First-principles data

BiCaSe2F (P4/nmm, No. 129) was studied in PBEsol, where its hole mass (harmonic mean over directions) equals 0.183 m_e and its median energy of the optical transitions equals 1.875 eV.
Within r2SCAN, indium germanate (Fd-3m, No. 227) (+1.5% biaxial strain in (111), no Poisson relaxation) (remark: doubtful) is found to have a hole mass (harmonic mean over directions) of 1.915 m_e.
Li2BeF4 (I-42m, No. 121) was studied in TASK, where its hole mass (harmonic mean over directions) equals 2.307 m_e.
Within MS0, AlCdAgTe3 (Cm, No. 8) (-0.8% (001) biaxial strain) (remark: doubtful) is found to have a hole mass (harmonic mean over directions) of 0.599 m_e.